Crystal  Space group  Functional  Result
MnIrSi  #189  DFT (r2SCAN)  absolute value of the nuclear quadrupole coupling constant of iridium 182 MHz; frequency of the uppermost Ir NQR line 96.5 MHz
Sr2Au2Sb  #71  r2SCAN+rVV10  absolute value of the nuclear quadrupole coupling constant of gold 496 MHz; frequency of the uppermost Au NQR line 255 MHz